First-principles data

| Formula | Symmetry | System | Method | Remark | Surface energy [J/m²] |
|---|---|---|---|---|---|
| (100)-oriented tetragonal Sc₅SbTe₄ surface | I4/m | - | DFT (r2SCAN) | perhaps lowered by a distortion | 0.53 |
| (112̄1)-oriented hexagonal Zr₆ZnTe₂ surface | P6̄2m | - | DFT (r2SCAN) | - | 1.49 |
| Ba5Ta4O15 | P-3m1 | (0001) surface | r2SCAN+rVV10 | - | 0.88 |
| (010)-oriented orthorhombic Re₂FeSi surface | Imm2 | - | DFT (r2SCAN) | - | 2.50 |
| rock-salt LaSe | Fm-3m | (100) surface | r2SCAN+rVV10 | - | 0.70 |
| BaPbP | P4/nmm | (111) surface | DFT (r2SCAN) | - | 0.43 |
| (122)-oriented orthorhombic ordered Mg₀.₇₅Zn₀.₂₅Te surface | Pmm2 | - | r2SCAN+rVV10 | - | 0.45 |
| (011)-oriented orthorhombic Ta₃MoCo₂ surface | Fmm2 | spin-paired calculation | DFT (r2SCAN) | - | 3.13 |
| (100)-oriented tetragonal Nb₂MoB₂ surface | P4/mbm | - | DFT (r2SCAN) | - | 3.65 |
| (101)-oriented monoclinic CsI₄ surface | P2₁/c | - | r2SCAN+rVV10 | - | 0.17 |
| (202̄1)-oriented trigonal Sr₁₇CaCu₁₈P₁₈ surface | P3̄m1 | - | DFT (r2SCAN) | - | 0.98 |
| (011)-oriented orthorhombic CsI₃ surface | Pnma | - | r2SCAN+rVV10 | - | 0.19 |